DFT (LDA) gives tetragonal GaInMn2 (No. 123) a net magnetization of 1.21 μB/atom. PET-OMat-S (machine-learned potential) gives tetragonal Fe6GeRu (No. 123) a lowest q = 0 optical phonon frequency ν_opt (minus sign if imaginary) of 113.9 cm⁻¹. DFT (r2SCAN) gives tetragonal Au4MnTe4 (No. 121) an average volume per atom of 27.6 Å³ per atom. SOGGA11 gives tetragonal Mg5Sc3 (No. 139) a N(E) within ~0.2 eV of EF of 0.947 states/eV per atom. DFT (r2SCAN) gives monoclinic Se3Ta2 (No. 11) a computed bandgap energy of 0.00 eV. DFT (r2SCAN) gives tetragonal CsGeN (No. 129) an average volume per atom of 33.6 Å³ per atom. r2SCAN+rVV10 gives orthorhombic AsPd2 (No. 36) (ε_biax = -3.6% in the (001) plane) a N(E) within ~0.4 eV of EF of 0.358 states/eV per atom. WC gives ScInPbCl6 (P312) a Hill shear modulus of 4.75 GPa, an aggregate Young's modulus Y (VRH) of 13.31 GPa, a C44 of 6.97 GPa, a shear sound speed (polycrystalline) of 1.145 km s⁻¹ and a Debye temperature from elastic constants of 124.9 K. rVV10 gives tetragonal CuIrTi6 (No. 139) a N(E) within ~0.2 eV of EF of 0.993 states/eV per atom. DFT (r2SCAN) gives BaCdPt (P4/nmm) a computed bandgap energy of 0.00 eV. DFT-PBEsol gives triclinic Nb3Ta10 (No. 2) (P = 3 GPa) a N(E) within ~0.4 eV of EF of 1.303 states/eV per atom. DFT (r2SCAN) gives orthorhombic GeN2Zn (+1% uniaxial deformation along [001]) an electron effective mass m* of 0.19 m₀. hybrid DFT (HSE06) predicts that tetragonal Pt5SiZn (No. 123) has a lowest q = 0 optical phonon frequency ν_opt (minus sign if imaginary) of 59.17 cm⁻¹. DFT-PBEsol gives monoclinic Cd2InSn (No. 11) (constrained to the Ag2InSn lattice) an average distance from each atom to its closest neighbor of 2.929 Å and an average distance from the Cd site to its 11 nearest neighbors of 3.042 Å. DFT (r2SCAN) gives orthorhombic Au3Li4 (No. 71) a formation energy per atom of -0.54 eV atom⁻¹. MACE-MPA-0 (machine-learned potential) predicts that orthorhombic N8Ta5Zr3 (No. 38) has an average volume per atom of 11.2 Å³ per atom.